First-principles data

| Crystal | Symmetry | Case | Theory | Remark | Isotropic ¹¹B hyperfine coupling constant [MHz] | Dipolar hyperfine coupling T of ¹¹B (A∥ = a_iso + 2T) [MHz] |
|---|---|---|---|---|---|---|
| BN | F-43m | Mg on B's site next to Mg on B's site, charge 0, spin 1, about C2v symmetry, nucleus: B with 4 N at 1.47 to 1.59 Å, 1.47 Å from the atom with the most spin, mean of 2 alike | HSE | probably depends on the cell's size; in a test radical the isotropic part was over 25% off the all-electron value | -10.1 | 1.20 |